Computed values

r²SCAN run on Ca5InGa4 (P4/mmm) finished: first-neighbor distance r(Ca–Ga) = 3.16 angstrom, first-neighbor distance r(Ca–In) = 3.31 angstrom
r²SCAN+U run on Ag2MnHCl6 (Pnnm) finished: first-neighbor distance r(H–Cl) = 1.57 angstrom, first-neighbor distance r(Mn–Cl) = 2.32 angstrom, first-neighbor distance r(Ag–Cl) = 2.65 angstrom
r²SCAN+rVV10 run on CeI6Rb2 (P21/c, no. 14) finished: first-neighbor distance r(Ce–I) = 3.01 angstrom, first-neighbor distance r(Rb–I) = 3.65 angstrom
r²SCAN+rVV10 run on Li2PbThBr8 (P-1) finished: first-neighbor distance r(Li–Br) = 2.49 angstrom, first-neighbor distance r(Th–Br) = 2.81 angstrom, first-neighbor distance r(Pb–Br) = 2.97 angstrom